Computed values

Task: estimate the PBEsol ΔSCF on r2SCAN geometries result for Li on Al's site next to a vacancy of N in wurtzite AlN [P63mc] (charge +1, atom: Al with 4 N at 1.81 to 2.24 Å and 1 Al at 2.64 Å, 2.6 Å from the defect) (remark: such values missed their lab check, which had only other elements).
Answer: change in aluminum 2p binding energy from its perfect-crystal value 1.01 eV

Q: What does hybrid DFT (HSE06) give for Mg on Si's site next to Mg on Si's site in α-quartz SiO2 [P3221] (in its lowest form at each charge) (remark: depends on the cell's size; not checked against measurements)?
A: The shift per unit pressure of the (-1/-2) defect level measured from the valence band edge, E$_{T}$ − E$_{V}$ is -50 meV/GPa and the pressure coefficient of the energy separation from the (-1/-2) level up to the CBM is 155 meV/GPa.